Simulation summary

C₂H₂ adsorbed on the Ni (111) facet by optB88-vdW//rev-vdW-DF2 (remark: the same calculation in rev-vdW-DF2 missed its lab check on binding energies) → harmonic ΔG_ads at 200 °C, 10 Pa -1.42 eV, harmonic ΔG_ads at 300 °C, 10 Pa -1.16 eV, harmonic ΔG_ads at 400 °C, 10 Pa -0.91 eV